Computed values

Task: estimate the r2SCAN meta-GGA result for carbon substituting for silicon next to tin substituting for silicon (C_Si–Sn_Si) in quartz (SiO2) (P3_221, trigonal) (charge +1, C1 symmetry, local vibrational mode: the highest of 2) (remark: its lab check passed, but had no case like this).
Answer: harmonic frequency 1534 cm^-1 and vibrational frequency in the harmonic approximation with the defect's C labelled as ¹³C rather than ¹²C 1493 cm^-1

Task: estimate the RPBE at r2SCAN's lattice result for a substitutional carbon dopant next to a substitutional tellurium dopant (C_Si–Te_Si) in diamond cubic Si (Fd-3m, cubic) (charge +1, C3v symmetry, local vibrational mode: the only one, 2-fold degenerate).
Answer: ω_harm (64-site cell, 1 k-point) 713 cm^-1